- NpPuO$_5$ (#15), 237Np Mössbauer spectrum: r2SCAN isomeric shift of Np referred to NpAl$_2$ -25 mm/s
- Rb$_4$BiNp$_3$S$_8$ (#166): r2SCAN+rVV10 average electron effective mass 0.66 m_0
- CsPaPt$_2$Sb$_2$ (#164): r2SCAN+rVV10 E$_{form}$ -0.83 eV atom⁻¹
- TiMo7 (P4/mmm): r2SCAN width of the hyperbolic frequency range 0.00 eV, interband ε$_2$ averaged over 800–2500 nm 40